GaN(0001) with every top Ga capped, three quarters by OH and one quarter by H₂O, recoil ejection of N from the surface, kick along the outward normal to the N atom, which has 4 N-Ga bonds to the surface and lies 2.95 Å below the highest atom, 1.05 nm² cell at 0 K
functional: r²SCAN molecular dynamics
remark: not checked against measurements
outward kinetic energy of escaped nitrogen (estimated, 11.95 eV recoil): 0.30 eV
outward kinetic energy of escaped nitrogen (estimated, 12.84 eV recoil): 1.58 eV